1. CuSnGeO5 (C2/c, #15): PBEsol maximum local spin moment 0.592 μ_B
2. CaEuMg4Cu4 intermetallic (P-1, #2): r2SCAN magnetic moment 0.72 Bohr magnetons per atom
3. ordered Y3Ru2Zn0.5Cd0.5 (P4/mmm, #123): PET-MAD-S 1.6 (machine-learned potential) atomic volume 21.1 Å3/atom
4. ordered Mg0.25Zn0.75S0.5Se0.5 (R3m, #160): MACE-MPA-0 (machine-learned potential) E_form -0.87 eV atom⁻¹
5. HgPbSe (P3m1), on the lattice of HgSnSe: LDA computed VBM–CBM gap 0.00 eV
6. strontium tin telluride (SrSn2Te3) (P-3m1, #164): PET-OMat-S (machine-learned potential) (remark: without LO-TO splitting) highest Γ-point phonon frequency 133 cm⁻¹
7. BaAg2Si (R3m): HSE06 electronic DOS in a window of about ±0.2 eV centered on the Fermi energy 0.456 states/eV per atom, Fermi-surface average of vF 4.309 10⁵ m/s
8. Cr5Ir (P4/mmm), at 4 GPa: r2SCAN (remark: doubtful) electronic DOS in a window of about ±0.2 eV centered on the Fermi energy 0.540 states/eV per atom, spin polarization near the Fermi level 57.55 %, maximum local spin moment 1.938 μ_B
9. indium gallium aluminum antimonide (In4GaAlSb6) (Cm, #8): PET-MAD-S 1.6 (machine-learned potential) bulk modulus 45 GPa
10. anatase-type ZrO2 (I41/amd): SCAN+rVV10 (remark: doubtful: it includes the strain energy of another functional's geometry) E_form -3.82 eV atom⁻¹ [measured: ZrO2 (phase not stated): formation enthalpy = -1100.6 kJ/mol (298 K)]
11. V4Pd intermetallic (Fmmm, #69), under 8 GPa pressure: MEAM (force field) atomic volume 13.5 Å3/atom
12. tantalum vanadium tungsten telluride (TaV2WTe8) (Imm2, #44): rVV10 crystal density 7.654 g/cm^3, mean nearest-neighbour distance 2.761 Å, lattice parameter a 3.680 Å, unit-cell edge length b 27.56 Å, c-axis length 6.363 Å, avg. NN distance at the V site (6 neighbors) 2.744 Å
13. lutetium molybdenum oxide (LuMoO4) (I4_1/amd, #141): HSE06 magnetic moment 0.17 Bohr magnetons per atom
14. Gd2S3-type Sc2O3: SevenNet-0 (machine-learned potential) E_form -3.44 eV atom⁻¹ [measured: Sc2O3 (Ia-3): formation enthalpy = -455.4 kcal/mol (298 K)]
15. yttrium lead carbide (Y3PbC) (Pm-3m, #221), -1.6% (110) biaxial strain: MS2 electronic DOS in a window of about ±0.2 eV centered on the Fermi energy 0.455 states/eV per atom
16. lithium silver carbide (LiAgC2) (P-6m2, #187): HSE06 computed direct gap Eg,dir 3.185 eV
17. ordered AuBTe0.25S0.25Se1.5 (P1, #1): PET-OMAD-S (machine-learned potential) softest optical mode frequency at q = 0 (negative if unstable) 29.99 cm⁻¹
18. ScGeSbSe4 (R3m, #160): vdW-DF-C09 (remark: doubtful: the gap is so narrow that the bands may be crossed or inverted) computed VBM–CBM gap 0.07 eV
19. Ta3NbRu2 (C2/m): OFR2 (remark: doubtful: it includes the strain energy of another functional's geometry) energy relative to the Amm2 ordering -0.113 meV per atom
20. Ba3W2N6 (I4/mmm): TASK electronic DOS in a window of about ±0.4 eV centered on the Fermi energy 0.092 states/eV per atom
21. MgZrCoIn (P4/nmm): PBEsol+DMFT max. long-lived d moment (PM state) 0.059 μ_B, maximum equal-time d-shell moment 1.466 μ_B, mass enhancement factor 1.176
22. wurtzite GaP (P6_3mc, #186), +1.5% shear deformation between [1-100] and [0001]: GFN1-xTB (tight binding) elastic strain energy 0.504 meV per atom, tangential stress 0.484 GPa
23. titanium cobalt sulfide (Ti3CoS6) (R-3, #148): PBEsol electronic DOS in a window of about ±0.2 eV centered on the Fermi energy 0.477 states/eV per atom
24. LaScOSe2 (P4/nmm): revTPSS reflectance at 589 nm 31.10 %, index of refraction n for 589 nm light 3.479, imaginary part of the refractive index at 589 nm 0.371, index of refraction n for 193 nm light 2.034, imaginary part of the refractive index at 193 nm 1.653